Computed values

4H-silicon carbide, zinc incorporated on the silicon sublattice, h Si site, moment 2 μB for q = 0 and 1 μB for q = -1, metastable structure for q = 0 and -1 / HSE06 + one-dimensional multiphonon theory (remark: the spin is unsure; the carrier changes its orbital on the way; from an extrapolated curve; other routes probably dominate; such values missed their lab check badly, and real capture can be far faster) / direct multiphonon-emission cross section for valence-band hole capture at 300 K, q = -1: 4.3e-15 cm² / direct multiphonon-emission cross section for valence-band hole capture at 150 K, q = -1: 6.1e-15 cm² / direct multiphonon-emission cross section for valence-band hole capture at 450 K, q = -1: 4.4e-15 cm² / C_p (300 K, direct multiphonon capture, defect charge q = -1 before capture): 3.9e-08 cm³/s / E_a of the hole-capture cross-section σ_p(T) around 300 K (initial charge state q = -1): 0.00 eV
alpha-alumina [R-3c, No. 167], indium incorporated on the aluminum sublattice, overall spin moment 1 μB when the defect charge is +1, 0 μB when it is 0 / HSE06 + one-dimensional multiphonon theory (remark: from an extrapolated curve; other routes probably dominate; such values missed their lab check badly, and real capture can be far faster) / direct multiphonon-emission cross section for valence-band hole capture at 300 K, q = 0: 3.8e-19 cm² / direct multiphonon-emission cross section for valence-band hole capture at 150 K, q = 0: 2.7e-19 cm² / direct multiphonon-emission cross section for valence-band hole capture at 450 K, q = 0: 6.5e-19 cm² / C_p (300 K, direct multiphonon capture, defect charge q = 0 before capture): 3e-12 cm³/s / E_a of the hole-capture cross-section σ_p(T) around 300 K (initial charge state q = 0): 0.03 eV
beta-silicon nitride, carbon incorporated on the silicon sublattice neighboring hafnium incorporated on the silicon sublattice, overall spin moment 0 μB when the defect charge is -2, 1 μB when it is -3 / HSE06 + one-dimensional multiphonon theory (remark: it has rearranged away from the named sites; the repulsion is overstated; such values missed their lab check badly, and real capture can be far faster) / σ_n (direct multiphonon, 300 K, q = -2): 4.8e-20 cm² / σ_n (direct multiphonon, 150 K, q = -2): 1.5e-21 cm² / σ_n (direct multiphonon, 450 K, q = -2): 2.5e-19 cm² / direct multiphonon electron capture coefficient at 300 K for the defect in charge state -2: 6.7e-13 cm³/s / thermal activation energy of σ_n near 300 K, electron capture at q = -2: 0.11 eV
m-zirconia, carbon incorporated on the oxygen sublattice, O site surrounded by 3 Zr atoms averaging 2.09 Å away, m_tot(q = +2) = 2 μB, m_tot(q = +1) = 1 μB, q = +2 not in its ground-state configuration / r2SCAN + one-dimensional multiphonon theory with HSE06 coupling (remark: one charge is never the lowest (negative U); the host also self-traps holes; such values missed their lab check badly, and real capture can be far faster) / direct multiphonon-emission cross section for valence-band hole capture at 300 K, q = +1: 3.4e-21 cm²
anatase TiO2 [I41/amd], Fe on Ti's site, net spin 4 μB at charge +2 and 3 μB at charge +1 / HSE06 + one-dimensional multiphonon theory (remark: the same atoms are lower as another defect; the spin is unsure; the carrier changes its orbital on the way; from an extrapolated curve; other routes probably dominate; such values missed their lab check badly, and real capture can be far faster) / σ_n (direct multiphonon, 300 K, q = +2): 2.6e-21 cm² / σ_n (direct multiphonon, 150 K, q = +2): 4.9e-22 cm² / σ_n (direct multiphonon, 450 K, q = +2): 1.8e-20 cm² / direct multiphonon electron capture coefficient at 300 K for the defect in charge state +2: 3.2e-14 cm³/s / thermal activation energy of σ_n near 300 K, electron capture at q = +2: 0.10 eV
cubic cadmium telluride, vacancy on the tellurium sublattice, overall spin moment 1 μB when the defect charge is +1, 0 μB when it is 0 / HISS + one-dimensional multiphonon theory with HSE06 coupling (remark: one charge is never the lowest (negative U); one vibration describes it poorly; from an extrapolated curve; such values missed their lab check badly, and real capture can be far faster) / direct multiphonon-emission cross section for valence-band hole capture at 300 K, q = 0: 1.3e-14 cm²
wurtzite gallium nitride [P63mc, No. 186], sulfur incorporated on the nitrogen sublattice neighboring a vacancy on the nitrogen sublattice, overall spin moment 0 μB when the defect charge is +2, 1 μB when it is +1 / HISS + one-dimensional multiphonon theory with HSE06 coupling (remark: the pair isn't bound at some charges; from an extrapolated curve; such values missed their lab check badly, and real capture can be far faster) / σ_n (direct multiphonon, 300 K, q = +2): 2.1e-14 cm²
c-silicon, fluorine interstitial neighboring an oxygen interstitial, overall spin moment 0 μB when the defect charge is +1, 1 μB when it is 0 / HISS + one-dimensional multiphonon theory with HSE06 coupling (remark: one charge is never the lowest (negative U); such values missed their lab check badly, and real capture can be far faster) / direct multiphonon-emission cross section for valence-band hole capture at 300 K, q = 0: 3.9e-22 cm²
zinc-blende SiGe [F-43m, No. 216], antimony incorporated on the silicon sublattice neighboring a vacancy on the silicon sublattice, ordered alloy, total magnetic moment 1 μB for q = 0 and 2 μB for q = -1 / HSE06 + one-dimensional multiphonon theory (remark: the same atoms are lower as another defect; the spin is unsure; from an extrapolated curve; other routes probably dominate; such values missed their lab check badly, and real capture can be far faster) / σ_n (direct multiphonon, 300 K, q = 0): 2.1e-22 cm² / σ_n (direct multiphonon, 450 K, q = 0): 2.2e-20 cm² / direct multiphonon electron capture coefficient at 300 K for the defect in charge state 0: 4.2e-15 cm³/s / thermal activation energy of σ_n near 300 K, electron capture at q = 0: 0.33 eV / direct multiphonon-emission cross section for valence-band hole capture at 300 K, q = -1: 2.7e-18 cm² / direct multiphonon-emission cross section for valence-band hole capture at 150 K, q = -1: 5.4e-22 cm²
β-Ga2O3 [C2/m], Os on Ga's site, on the Ga site with 6 O neighbours at a mean 2.00 Å, net spin 3 μB at charge +2 and 2 μB at charge +1 / HSE06 + one-dimensional multiphonon theory (remark: the host also self-traps holes; the repulsion is overstated; such values missed their lab check badly, and real capture can be far faster) / direct multiphonon-emission cross section for valence-band hole capture at 300 K, q = +1: 3.8e-24 cm² / direct multiphonon-emission cross section for valence-band hole capture at 450 K, q = +1: 5e-23 cm² / C_p (300 K, direct multiphonon capture, defect charge q = +1 before capture): 2.3e-17 cm³/s / E_a of the hole-capture cross-section σ_p(T) around 300 K (initial charge state q = +1): 0.16 eV
InGaZnO4 [P2/m], Ga on Zn's site next to Zn on Ga's site, with its cations ordered, net spin 1 μB at charge +1 and 0 μB at charge 0, in a metastable form at charge 0 / DD-r2SCAN + one-dimensional multiphonon theory with HSE06 coupling (remark: the carrier changes its orbital on the way; other routes probably dominate; such values missed their lab check badly, and real capture can be far faster) / σ_n (direct multiphonon, 300 K, q = +1): 1.9e-24 cm²
monoclinic hafnium oxide, niobium incorporated on the hafnium sublattice neighboring a hydrogen interstitial, overall spin moment 0 μB when the defect charge is 0, 1 μB when it is -1 / HISS + one-dimensional multiphonon theory with HSE06 coupling (remark: such values missed their lab check badly, and real capture can be far faster) / σ_n (direct multiphonon, 300 K, q = 0): 1.4e-16 cm²
2H-aluminum nitride, platinum incorporated on the aluminum sublattice, overall spin moment 1 μB when the defect charge is -2, 0 μB when it is -3 / HSE06 + one-dimensional multiphonon theory (remark: the carrier changes its orbital on the way; such values missed their lab check badly, and real capture can be far faster) / σ_n (direct multiphonon, 300 K, q = -2): 1e-19 cm² / σ_n (direct multiphonon, 150 K, q = -2): 2.8e-21 cm² / σ_n (direct multiphonon, 450 K, q = -2): 6e-19 cm² / direct multiphonon electron capture coefficient at 300 K for the defect in charge state -2: 2.1e-12 cm³/s / thermal activation energy of σ_n near 300 K, electron capture at q = -2: 0.12 eV
zinc-blende GaAs [F-43m], O on As's site next to a vacancy of As, net spin 1 μB at charge +1 and 0 μB at charge 0, in a metastable form at charge +1 / r2SCAN + one-dimensional multiphonon theory with HSE06 coupling (remark: one charge is never the lowest (negative U); one vibration describes it poorly; from an extrapolated curve; such values missed their lab check badly, and real capture can be far faster) / direct multiphonon-emission cross section for valence-band hole capture at 300 K, q = 0: 1.3e-15 cm²
tetragonal SrTiO3 [I4/mcm], vanadium (V, which isn't a vacancy) on Ti's site, net spin 0 μB at charge +1 and 1 μB at charge 0 / r2SCAN + one-dimensional multiphonon theory with HSE06 coupling (remark: the carrier changes its orbital on the way; depends on the cell's size; may include a distortion of the host itself; such values missed their lab check badly, and real capture can be far faster) / direct multiphonon-emission cross section for valence-band hole capture at 300 K, q = 0: 3.4e-18 cm²
HZO (HfZrO4) [Pc, No. 7], silicon incorporated on the hafnium sublattice, overall spin moment 1 μB when the defect charge is +1, 0 μB when it is 0 / HISS + one-dimensional multiphonon theory with HSE06 coupling (remark: it has rearranged away from the named sites; the host also self-traps holes; near or past the s-wave limit, so it only shows fast capture; such values missed their lab check badly, and real capture can be far faster) / direct multiphonon-emission cross section for valence-band hole capture at 300 K, q = 0: 2.2e-14 cm²